Simulation summary

At the one-shot HSE06 on r2SCAN+rVV10 orbitals and geometries level, a free-standing (101) film of 6 cation layers cut from tetragonal (P42/nmc) HfO2 (indexed on a 3.6 × 3.6 × 5.2 Å cell, bare, doped with 1 La for Hf and 1 interstitial H per 45 Å² cell, dopants in the second cation layer) (remark: not checked against measurements; the doped film is only metastable) shows a dopant formation energy with H2O and hexagonal La2O3 as sources and monoclinic HfO2 as sink of -0.276 eV per La.
At the LDA on r2SCAN+rVV10 geometries level, a slab model of the monoclinic Hf0.5Zr0.5O2 (-111) surface (P21/c, free-standing, 6 cation layers) (Hf and Zr in alternate planes, bare, doped with 2 La for Hf and 1 O vacancy per 44 Å² cell, dopants in the outermost cation layer) (remark: not checked against measurements) shows a ΔE_sol(La) (hex. La2O3 in, monoclinic HfO2 out) of -0.637 eV per La and a change in vacuum-level discontinuity on dopant incorporation (surface near the dopants minus remote surface) of -1.54 eV.